Calculated properties

We ran r2SCAN on HSE06 geometries on substitutional Sc on the Si site adjacent to substitutional vanadium on the Si site in 4H-silicon carbide (4H polytype, charge -1, spin 1/2, on the quasi-cubic site of Si and the quasi-cubic site of Si, about C1 symmetry, nucleus: Si with 4 C at 1.87 to 1.90 Å, 3.05 Å from the atom with the most spin, mean of 2 alike) (remark: the isotropic part lacks core polarization) and found that its isotropic HFCC of ²⁹Si is -36.1 MHz and its ²⁹Si anisotropic hyperfine parameter b (with A∥ = a + 2b) is -1.62 MHz.
We ran PBEsol on HSE06 geometries on the Te–vacancy pair (Te(Si)–Va(Si)) in c-silicon (charge 0, spin 1, about C3v symmetry, nucleus: Si with 4 Si at 2.35 to 2.37 Å, 2.37 Å from the atom with the most spin, mean of 6 alike) (remark: the ground state is unsure; the isotropic part lacks core polarization) and found that its isotropic HFCC of ²⁹Si is -8.36 MHz and its ²⁹Si anisotropic hyperfine parameter b (with A∥ = a + 2b) is -2.27 MHz.